| formula | space group | case | functional | result | experimental value |
|---|---|---|---|---|---|
| Cd<sub>5</sub>ZnSSe<sub>5</sub> | P3m1 | -3% biaxial strain in the (0001) plane | WC | calculated band gap 0.49 eV | - |
| zinc-blende TiC | F-43m | - | GGA-PBEsol | formation energy -0.14 eV/atom | TiC (Fm-3m): formation enthalpy = -184.5 kJ/mol (298 K) |
| In3TiSn2N2 | P3m1 | - | r²SCAN | density 6.942 g/cm³; mean distance to the nearest neighbour 2.577 Å; lattice constant a 3.320 Å; lattice constant c 16.49 Å; mean distance from the In site to its 3 nearest neighbours 2.676 Å | - |
| ordered Mg<sub>0.6</sub>Hg<sub>0.4</sub>S<sub>0.8</sub>Te<sub>0.2</sub> | Imm2 | - | r²SCAN | formation energy -0.98 eV/atom | - |